Computed values

gaseous LiBr, name: lithium bromide by binary-encounter-Bethe (BEB) theory on G0W0 levels//ωB97X-D3(BJ) (remark: not checked against measurements) => energy of the electron-impact ionisation cross-section maximum 49 eV
regular Si–N bond, near-interface, Si$_{3}$N$_{4}$ on Al$_{0.25}$Ga$_{0.75}$N polar faces, 1.1 Å into the amorphous Si3N4 from interface 2, the N face, (000-1), of Al0.25Ga0.75N against Si3N4, total charge 0, reaction: among the atoms of Si-N + a free H atom, a step that forms N-H by RPBE (remark: one path at one site in one model; a more direct path may be much lower; an end point may not be fully relaxed; more than one step, with one saddle converged; no saddle lies above both ends; not checked against measurements) => E$_{TS}$ vs. neutral site + free H atom -0.06 eV
gaseous AlCl2(NCO), name: dichloro(isocyanato)aluminium by binary-encounter-Bethe (BEB) theory on Hartree-Fock orbitals with an ωB97M-V threshold (remark: this method missed its lab check) => peak electron-impact total ionization cross section (TICS) 12.0 Å²
amorphous indium gallium zinc oxide with an atomic ratio of In:Ga:Zn = 1:3:6, O atom (bonded to 2 In and 2 Zn; 2.40 Å from the defect) at an O vacancy holding one H (charge +1; as H on metal; the missing O was bonded to 1 Ga and 3 Zn; nearest metals Ga at 1.7 Å, Zn at 2.0 Å, Zn at 2.1 Å, Zn at 2.6 Å and Zn at 3.4 Å) by r2SCAN (remark: such values missed their lab check; a learned potential made the glass) => ¹⁷O C_Q 1.40 MHz, quadrupolar asymmetry 0.57
crystalline AlP (F-43m) containing 6.25 Zn_Al impurities per hundred Al sites (1.5×10²¹ cm⁻³), periodically repeated neutral dopants, lattice constants fixed at the undoped r2SCAN values, no SOC by TASK on r²SCAN geometries (remark: not checked against measurements) => change in energy with doping of the lowest level arising from valence band edge splitting -0.568 eV, spectral weight in the lowest-energy level arising from valence band edge splitting 9 %, ΔE on doping of the 2nd-lowest split VBM level 0.209 eV, spectral weight (SW) of the second lowest of the levels split from the top of the valence band 88 %
the reaction SiHF3* → SiF3* + H* on Pt(111) by harmonic transition-state theory on RPBE//rev-vdW-DF2 (remark: the path may rise further; it probably has a faster way to split; only an estimate, as no saddle converged) => log10 of the reverse rate constant in s⁻¹ at 300 °C, per site at unit coverages -3.5, reactive sticking coefficient at 300 °C (log10) -10.5
α-cristobalite SiO$_{2}$(101) surface with 4.9 single silanol groups/nm², reaction O-H* + SiH2(NMe2)2 → O-SiH2(NMe2)* + HNMe2 (first ligand exchange), 1.63 nm² surface cell by rev-vdW-DF2//r²SCAN+rVV10 (remark: not checked against measurements) => energy change on reactant adsorption (adsorbed minus separated) -0.91 eV, E$_{rxn}$ at the preferred site among those considered (non-interacting reactants to non-interacting products) -0.98 eV
Ni2Al3 (P-3m1), free-standing 0.42 nm diameter [0001] nanowire, 5 atoms per repeat, as Al3Ni2 by r2SCAN => proportion of bulk bonds up to 2.91 Å long missing from the unrelaxed as-cut structure 57 %, ratio of undercoordinated to total atoms N$_{uc}$/N$_{tot}$ for the ideal bulk truncation 100 %
reaction Al(N(CH3)2)3* + ZrCpCl3* → Al(N(CH3)2)3Cl* + ZrCpCl2* on Al-terminated D023-ZrAl3(110) by harmonic transition-state theory on rev-vdW-DF2 (remark: this method missed its lab check on barriers) => log10 of the forward rate coefficient in s⁻¹ per surface site at 200 °C, for unit coverages of the reactants 0.0, log10 of the forward rate coefficient in s⁻¹ per surface site at 300 °C, for unit coverages of the reactants 2.1, log10 of the forward rate coefficient in s⁻¹ per surface site at 400 °C, for unit coverages of the reactants 3.7, log10 of the reverse rate constant in s⁻¹ at 300 °C, per site at unit coverages 2.6
MoOCl4 adsorbed on Mo(110) precovered with 10.7 CO per nm², 1.12 nm² cell by optB88-vdW//rev-vdW-DF2 (remark: the same calculation in rev-vdW-DF2 missed its lab check on clean surfaces; a pose with a barely broken bond is lower; an adsorbed state may be short-lived; it may split as it lands; it binds differently on the clean surface) => change in adsorption energy relative to the clean surface (positive = weaker binding) 5.46 eV
bixbyite La$_{2}$O$_{3}$, P interstitial (P$_{\mathrm{i}}$) by HSE06 (remark: a lower state may be missing; r2SCAN misplaces the host's 4f levels; the host's gap may be too narrow; this method missed its lab check) => (3+/+) level relative to the valence band maximum 3.16 eV, (3+/+) level's depth below the conduction band minimum 1.79 eV, (+/-) level relative to the valence band maximum 3.34 eV, (+/-) level's depth below the conduction band minimum 1.61 eV, (-/3-) level relative to the valence band maximum 3.63 eV, (-/3-) level's depth below the conduction band minimum 1.32 eV
amorphous indium zinc oxide with an atomic In:Zn ratio of 2:1, O atom (bonded to 2 In and 1 Zn; 3.05 Å from the defect) at interstitial H (charge -1; as a hydroxyl; nearest metals Zn at 2.4 Å, In at 2.5 Å, Zn at 2.8 Å, Zn at 2.8 Å and Zn at 2.9 Å) by LAK on r²SCAN geometries (remark: such values missed their lab check; a learned potential made the glass; it may ionize in a larger cell; metals trap two of the electrons, and in HSE06 such forms are almost never as stable as charge +1; includes a lasting rearrangement of the glass) => ¹⁷O C_Q 3.79 MHz